Simulation summary

When MoCu2O4 [#15] is calculated with DFT-r2SCAN, the ⟨d⟩ from the Cu site to its 5 NNs is 2.300 Å.